| formula | symmetry | method | result |
|---|---|---|---|
| CdAl4O7 | C2/c | r²SCAN | effective electron mass at 15° to the ab-plane normal 0.41 m0; electron effective mass me* along the b direction 0.43 m0; effective electron mass at 15° to the a direction 0.45 m0 |
| Cs3Na2PuCl9 | P-3m1 | r2SCAN+rVV10 | me*[001] 38 m0 |
| Zn2InAsO6 | C2/c | r²SCAN | me* along [101] 0.26 m0; electron effective mass perpendicular to that direction 0.24 m0 |
| C14H8Cu2N14 | P21/c | r2SCAN+rVV10 | effective electron mass at 21° to the ab-plane normal 12 m0 |
| NaTl4Br5 | Immm | r2SCAN+rVV10 | me*[100] 0.35 m0; electron effective mass me* along the b direction 0.46 m0; me*[001] 0.61 m0 |
| Cs3ScNp2Te6 | C2/m | r2SCAN+rVV10 | electron effective mass me* along the b direction 0.37 m0; me* at 6° from the (100) plane normal 0.50 m0; effective electron mass at 6° to the c direction 0.79 m0 |
| BaAg2GeSe2S2 | Fmm2 | r2SCAN+rVV10 | electron effective mass me* along the b direction 0.17 m0; me*[100] 0.18 m0; me*[001] 0.29 m0 |
| Zr2Ni2GaSb | I-42d | r²SCAN | electron effective mass in the ab plane 0.66 m0; me*[001] 0.76 m0 |
| Ba2BePuS5 | Cmc21 | r2SCAN+rVV10 | me*[100] 3.5 m0; electron effective mass me* along the b direction 24 m0; me*[001] 31 m0 |
| NaH2PO4·2H2O | P212121 | r²SCAN | me*[100] 0.52 m0; electron effective mass me* along the b direction 0.54 m0; me*[001] 0.55 m0 |
| γ-Zr(H2PO4)(PO4)·2H2O | - | r2SCAN+rVV10 | me*[100] 2.2 m0; electron effective mass me* along the b direction 8.8 m0 |
| C12H10Cl3P | C2/c | r2SCAN+rVV10 | effective electron mass at 28° to the ab-plane normal 7.0 m0; electron effective mass me* along the b direction 7.7 m0; me* along [10−1] 8.8 m0 |
| UBr3Cl | C2/m | r2SCAN+rVV10 | effective mass mn* for electrons 12° away from [10−1] 2.6 m0; electron effective mass me* along the b direction 3.0 m0; effective mass mn* for electrons 12° away from [101] 13 m0 |
| Sr2HfVO6 | C2/m | r2SCAN+U | me*[100] 0.79 m0; electron effective mass me* along the b direction 0.80 m0 |
| Er2H2I3Cl | P3m1 | r2SCAN+rVV10 | electron effective mass in the ab plane 1.3 m0; me*[001] 0.81 m0 |
| MnRhSnO6 | P42nm | r2SCAN+U | electron effective mass in the ab plane 5.3 m0; me*[001] 11 m0 |